First-principles data

O elimination from adsorbed CH3C(O)CHC(CH2)O to adsorbed CH3C(O)CHCCH2 on Si-terminated PtSi(011) (lattice axes b < a < c) carrying 15.8 preadsorbed Si/nm² (cell cross-section 1.58 nm^2) was studied in rev-vdW-DF2 (remark: the surface itself rearranges; the layer rearranges into a higher form than its reference, and a lower one may exist; the search may have missed a lower arrangement of the layer; the barrier may be too low, as DFT didn't follow the whole path), where its C-O separation at the saddle point for the dissociating bond equals 2.33 angstrom, its absolute value of the transition-state imaginary frequency, frozen slab equals 133 cm-1, its Q_ads^TS (Bader, net) equals -3.00 e and its ZPE(TS) − ZPE(reactant state) equals -0.06 eV.
Within rev-vdW-DF2, the CO* → C* + O* step on the Co/Si-terminated CoSi(100) surface at a CO precoverage of 3.4 per nm² (cell cross-section 1.17 nm^2) is found to have a C-O separation at the saddle point for the dissociating bond of 1.87 angstrom, an absolute value of the transition-state imaginary frequency, frozen slab of 380 cm-1, a Q_ads^TS (Bader, net) of -1.78 e and a ZPE(TS) − ZPE(reactant state) of -0.07 eV.
the dissociation of adsorbed CO into C and O adatoms on Mo(110) with 8.9 preadsorbed Cl atoms per nm² (cell cross-section 1.12 nm^2) was studied in rev-vdW-DF2 (remark: the barrier may be too high, as the path starts above the reactants' lowest state), where its C-O separation at the saddle point for the dissociating bond equals 1.77 angstrom, its absolute value of the transition-state imaginary frequency, frozen slab equals 490 cm-1, its Q_ads^TS (Bader, net) equals -1.79 e and its ZPE(TS) − ZPE(reactant state) equals -0.03 eV.
the dissociation of HCO* into CH* and O* on the Si-terminated Mo3Si(110) surface precovered with 17.7 Si atoms/nm² (cell cross-section 1.35 nm^2) was studied in rev-vdW-DF2 (remark: the surface itself rearranges; the search may have missed a lower arrangement of the layer), where its C-O separation at the saddle point for the dissociating bond equals 1.74 angstrom, its absolute value of the transition-state imaginary frequency, frozen slab equals 433 cm-1, its Q_ads^TS (Bader, net) equals -2.35 e and its ZPE(TS) − ZPE(reactant state) equals -0.05 eV.
decomposition of COOH* to CO* + OH* on D0₂₃-structured (I4/mmm) ZrAl3(110) with Al termination was studied in rev-vdW-DF2, where its C-O separation at the saddle point for the dissociating bond equals 1.78 angstrom, its absolute value of the transition-state imaginary frequency, frozen slab equals 305 cm-1, its Q_ads^TS (Bader, net) equals -1.51 e and its ZPE(TS) − ZPE(reactant state) equals -0.09 eV.